1. (100)-oriented AlB2N2P surface (Imm2, #44), film 6.4 angstroms in thickness: PBEsol work function Φ 4.32 eV
2. (110)-oriented B2 NiMn surface, film 6.1 angstroms in thickness: PBE work function Φ 4.39 eV